DFT (PBEsol) run on W2Al5 (P4/mbm) finished: softest optical mode frequency at q = 0 (negative if unstable) = 67.77 cm-1
PET-OMat-S (machine-learned potential) run on ZrTiSb2 (P21) finished: softest optical mode frequency at q = 0 (negative if unstable) = 94.64 cm-1